Computed values

1. W₂GeSi₃ in Cm, +2% strain along [001], no Poisson relaxation: DFT (PBEsol) mean density of states in a window of roughly ±0.2 eV centred on EF 0.122 states/eV per atom, strain energy Es 6.822 meV atom⁻¹, applied uniaxial stress (σ > 0 for tension) 7.857 GPa
2. VSrEuO₄ in I4mm, uniaxially strained by -2% along [100]: DFT (PBEsol) (remark: doubtful) mean density of states in a window of roughly ±0.2 eV centred on EF 0.768 states/eV per atom, spin polarisation of the electronic states near the Fermi level 90.45 %
3. Ta₂SnCGe₂ in I4̄m2: AM05 mean density of states in a window of roughly ±0.2 eV centred on EF 0.622 states/eV per atom
4. Ni2In3 in P-3m1, +1.5% biaxial strain in the (11-20) plane, other dimensions held: WC mean density of states in a window of roughly ±0.2 eV centred on EF 0.336 states/eV per atom
5. Pt2Ni3Ge2Si3 in P3m1: DFT-LDA mean density of states in a window of roughly ±0.2 eV centred on EF 0.458 states/eV per atom
6. boron phosphide in P6̄m2: PW91 mean density of states in a window of roughly ±0.2 eV centred on EF 0.312 states/eV per atom, mean Fermi speed 14.16 10⁵ m/s
7. Nb₂TaSrC₆ in Cm: DFT (PBE) mean density of states in a window of roughly ±0.2 eV centred on EF 0.388 states/eV per atom
8. cupric oxide in P4₂/mmc, under biaxial strain of +3% in the (001) plane: DFT (PBE) mean density of states in a window of roughly ±0.2 eV centred on EF 0.549 states/eV per atom, mean Fermi speed 3.039 10⁵ m/s, strain energy Es 9.947 meV atom⁻¹, avg. in-plane stress (+ = tension) 5.397 GPa
9. InBNAs in R3m: DFT (PBEsol) mean density of states in a window of roughly ±0.2 eV centred on EF 0.040 states/eV per atom
10. CoV₂YH₆ in Amm2: DFT-LDA mean density of states in a window of roughly ±0.2 eV centred on EF 0.500 states/eV per atom, spin polarisation of the electronic states near the Fermi level -6.46 %, highest spin moment of any atom 0.365 μB
11. Pb₄C₃Ge in Amm2, +2% strain along [001], no Poisson relaxation: DFT (PBEsol) mean density of states in a window of roughly ±0.2 eV centred on EF 0.202 states/eV per atom, strain energy Es 2.604 meV atom⁻¹, applied uniaxial stress (σ > 0 for tension) 2.015 GPa
12. Zr₃Se₄Te₂ in P3̄m1: DFT (PBEsol) mean density of states in a window of roughly ±0.2 eV centred on EF 0.250 states/eV per atom
13. fluorite-type CoSi2 in Fm-3m: DFT (r2SCAN) mean density of states in a window of roughly ±0.2 eV centred on EF 0.324 states/eV per atom, mean Fermi speed 7.837 10⁵ m/s
14. alpha-titanium, uniaxially strained by +1.5% along [0001]: DFT (PBE) mean density of states in a window of roughly ±0.2 eV centred on EF 1.119 states/eV per atom, mean Fermi speed 2.647 10⁵ m/s, strain energy Es 1.764 meV atom⁻¹, applied uniaxial stress (σ > 0 for tension) 2.210 GPa
15. ZnPtCa₂ in Amm2, +1.6% strain along [010], no Poisson relaxation: DFT (PBE) mean density of states in a window of roughly ±0.2 eV centred on EF 0.565 states/eV per atom, mean Fermi speed 4.896 10⁵ m/s, strain energy Es 0.795 meV atom⁻¹, applied uniaxial stress (σ > 0 for tension) 0.871 GPa
16. TiHf₃N₄ in C2/m, under biaxial strain of +0.75% in the (010) plane: DFT (PBE) mean density of states in a window of roughly ±0.2 eV centred on EF 0.381 states/eV per atom, strain energy Es 1.960 meV atom⁻¹, avg. in-plane stress (+ = tension) 3.682 GPa
17. Ge₃C in P3m1, +1.12% shear deformation between [112̄0] and [11̄00]: GFN1-xTB (tight binding) mean density of states in a window of roughly ±0.2 eV centred on EF 0.106 states/eV per atom, strain energy Es 0.234 meV atom⁻¹, stress in shear 0.360 GPa
18. Ni₂RuSi₆ in P3̄m1: revPBE mean density of states in a window of roughly ±0.2 eV centred on EF 0.251 states/eV per atom
19. ReWS2Se2 in P3m1, at 1.5 GPa: PBE+D3(BJ) mean density of states in a window of roughly ±0.2 eV centred on EF 0.462 states/eV per atom
20. MoNbTe₄ in P6̄m2, under biaxial strain of +1.2% in the (0001) plane: DFT (PBE) mean density of states in a window of roughly ±0.2 eV centred on EF 0.536 states/eV per atom
21. NbMoSe₄ in P6̄m2: DFT (PBEsol) mean density of states in a window of roughly ±0.2 eV centred on EF 0.462 states/eV per atom
22. NbTiBa₂O₆ in P4/mmm, under biaxial strain of -1% in the (001) plane: DFT (PBE) mean density of states in a window of roughly ±0.2 eV centred on EF 0.208 states/eV per atom, strain energy Es 3.131 meV atom⁻¹, avg. in-plane stress (+ = tension) -3.573 GPa
23. NiTi3 in R-3m, on the lattice of NiAl3: DFT-LDA mean density of states in a window of roughly ±0.2 eV centred on EF 1.206 states/eV per atom, mean Fermi speed 2.547 10⁵ m/s
24. PtAuAg2Zn4 in Pmmm, on the lattice of PtAuCu2Zn4: DFT (PBEsol) mean density of states in a window of roughly ±0.2 eV centred on EF 0.284 states/eV per atom